- Zr₄TiZn₅ (space group No. 123): HSE06 computed band gap Eg 0.00 eV
- V₂CAs₂ (space group No. 166), +1.5% equibiaxial strain in (0001): PBEsol+DMFT computed band gap Eg 0.00 eV
- HfTiMoS₆ (space group No. 146): PBEsol+DMFT computed band gap Eg 0.00 eV
- LaCuAuSn₂ (space group No. 119): HSE06 computed band gap Eg 0.00 eV